titanium disulphide (C2/m, no. 12), lattice parameters set to ZrS2 values | HSE12 | calculated smallest valence-to-conduction band gap at the same k-point 1.341 eV
ZrPtGe (F-43m, no. 216), -1.5% (001) biaxial strain | AM05 | calculated smallest valence-to-conduction band gap at the same k-point 1.828 eV